Calculated properties

MnFe (space group #187), P-6m2 configuration, 56% heteroatomic pairs | r²SCAN | ρ: 8.983 g/cm3 | mean distance to the closest neighbouring atom: 2.280 Å | lattice parameter a: 3.833 Å | c-axis lattice parameter: 4.830 Å
Cu2PbS2Te (space group #44), 1 GPa | r²SCAN (remark: doubtful: it relaxed to a cell whose proportions differ from the given one's by over 8%) | cell volume per atom: 23 Å³/atom
PbSnZn2Te4 (space group #156) | DFT-LDA | cell volume per atom: 33 Å³/atom
Hf2PtSe6 (space group #148) | HSE06+D3 | cell volume per atom: 25 Å³/atom
Fe3Co2Al3 (space group R3m), at 3 GPa | PET-OMat-S (machine-learned potential) | cell volume per atom: 11 Å³/atom
IrNiSi (space group #129), 1.5 GPa | PET-OMat-S (machine-learned potential) | cell volume per atom: 13 Å³/atom
C32H22O2 (space group #14), 2 GPa | DD-r2SCANH | calculated minimum direct band gap: 2.746 eV
Na2AgBiS4 (space group #82) | vdW-DF3-opt2 | calculated bandgap: 0.6 eV
AlB5N3As3 (space group #38) | rev-vdW-DF2 | density of electronic states g(E) within roughly 0.4 eV on either side of the Fermi level: 0.220 states/eV per atom
NiAgPd2Al2 (space group #156) | GGA-PBEsol | density of electronic states g(E) within roughly 0.2 eV on either side of the Fermi level: 0.427 states/eV per atom
VAsSiO (space group #51) | GGA-PBEsol | density of electronic states g(E) within roughly 0.2 eV on either side of the Fermi level: 0.501 states/eV per atom | spin polarization near the Fermi level: 25.11 % | largest atomic spin magnetic moment: 1.276 μ_B
Co2TaSi2 (space group #139), (100) biaxial strain, ε∥ = +2.4%, ε⊥ = 0 | r²SCAN | mean distance to the closest neighbouring atom: 2.346 Å | smallest first-neighbour distance of tantalum: 2.826 Å | longest Ta–neighbour distance in the first coordination sphere: 3.097 Å
W2MoS2Se4 (space group #156) | rev-vdW-DF2 | cell volume per atom: 20 Å³/atom
Au2SnBi (space group #187) | r²SCAN | E_f: -0.1 eV atom⁻¹
Sc2BiS (space group #166) | SevenNet-l3i5 (machine-learned potential) (remark: without LO-TO splitting) | ω_max(Γ): 383 cm⁻¹
Ti5Mo4 (space group #164), (10-10) biaxial strain, ε∥ = +2.4%, ε⊥ = 0 | HSE03 | calculated bandgap: 0.0 eV
W2Nb2C3 (space group C2/m) | r²SCAN | lattice parameter a: 10.15 Å | b lattice parameter: 3.095 Å | c-axis lattice parameter: 5.388 Å | ρ: 11.69 g/cm3 | mean distance to the closest neighbouring atom: 2.146 Å | β angle of the conventional unit cell: 98.49 degrees
Ba2CuO2F2 (space group I4/mmm), at 8 GPa | GGA-PBEsol | density of electronic states g(E) within roughly 0.2 eV on either side of the Fermi level: 0.101 states/eV per atom
KH2OCl (space group #51) | TM | cell volume per atom: 18 Å³/atom
Au2Al2SeS3 (space group C2) | HSEsol | calculated bandgap: 2.5 eV
MnCo5P (space group #123) | WC (remark: doubtful: it includes the strain energy of another functional's geometry) | E_f: -0.2 eV atom⁻¹
Sc2VAsO8 (space group I-4) | HSE | calculated minimum direct band gap: 4.355 eV
germanium(II) iodide (space group #186) | EV93 | electron effective mass: 0.35 m_0
zinc indium selenide (space group #160), ε_biax = +2% in the (0001) plane | HSE06+D3 | lattice strain Δd/d0 of the (0001) planes: -1.557 %
PbSi7C3Ge5 (space group R3m), at 12 GPa | AM05 | density of electronic states g(E) within roughly 0.4 eV on either side of the Fermi level: 0.129 states/eV per atom
Cd3SnSe2Te2 (space group #160) | r²SCAN | ρ: 6.815 g/cm3 | mean distance to the closest neighbouring atom: 2.948 Å | lattice parameter a: 4.223 Å | c-axis lattice parameter: 41.13 Å | average of the 6 shortest interatomic distances from the Cd site: 2.960 Å
BaCa2CdSi2O8 (space group P-3m1), on the lattice of BaCa2MgSi2O8 | GGA-PBEsol (remark: doubtful) | hole conductivity effective mass (directional harmonic mean): 1.713 m_0
Ce2IrRh5B2 (space group #139) | r²SCAN (remark: doubtful: it includes the strain energy of another functional's geometry) | E_f: -0.8 eV atom⁻¹
Li2SiO3 (space group Cmc21), +1.2% uniaxial strain along [010] | HSE06@PBE | calculated bandgap: 7.0 eV
Tl2NbO3F (space group I4mm), -0.5% uniaxial strain along [100] | r²SCAN | cell volume per atom: 17 Å³/atom
ZnCdSe4 (space group #14) | HSE | calculated minimum direct band gap: 1.846 eV
La5InSe4 (space group I4/m), +2% uniaxial strain along [110] | TM | calculated bandgap: 0.0 eV